Simulation summary

TiPd3 (space group I4/mmm, #139) by DFT-r2SCAN (remark: without LO-TO splitting) => ω_max(Γ) 204 cm-1
KInO2 (space group R3m, #160) by mBJ => calculated smallest valence-to-conduction band gap at the same k-point 4.290 eV